Calculated properties

When the initial uptake of methoxo(methyl)bis(methylcyclopentadienyl)hafnium after the inhibitor (dimethylamino)trimethylsilane (100 Pa; a layer with a one-molecule gap in each cell wherever it stays) on bare W(110) versus amorphous Si3N4 with 4.3 NH2 and 4.3 NH per nm² (precursor at 10 Pa) is calculated with transition-state theory on r2SCAN+rVV10 (no better than guessing on published processes) (remark: this method missed its lab check on sticking probabilities; first steps on ideal surfaces, not a film's selectivity; one patch of a glass that a learned potential made; the limits are for a further step that takes 1 s or no time; the slab has a lower form; this approach missed its lab check on selectivity; uptake on W(110) is rough), the lower limit of log10 of the uptake rate on W(110) over that on Si3N4 (350 °C) is 6.9 and the upper limit of log10 of the uptake rate on W(110) over that on Si3N4 (350 °C) is 8.6.